| formula | space group | system | method | result |
|---|---|---|---|---|
| TiRhZn | C2/c | - | DFT-HSE06 | lowest ω_opt(Γ) (< 0 if imaginary) 93.55 cm⁻¹ |
| Al2 Cu1 Li1 S4 | I4̄ | - | G0W0+BSE | refractive index at 589 nm including excitonic effects 2.416 |
| Cd1 Se4 Te1 Zn4 | R3m | biaxially strained by +0.8% in the (112̄0) plane | SevenNet-l3i5 (machine-learned potential) | lowest ω_opt(Γ) (< 0 if imaginary) 24.64 cm⁻¹ |
| MnTe | F-43m | on the lattice of MgTe | TPSS | magnetization M 2.50 μ_B/atom |